Simulation summary

ωB97X-D3(BJ) predicts that the gas-phase abstraction Pt(CH3)2(CO)2 + CH3 → Pt(CH2)(CH3)(CO)2 + CH4 has a ΔS of reaction at 1 bar and 298 K of -9.9 J/(mol K) and a zero-point energy correction to the reaction enthalpy of 5.5 kJ mol⁻¹.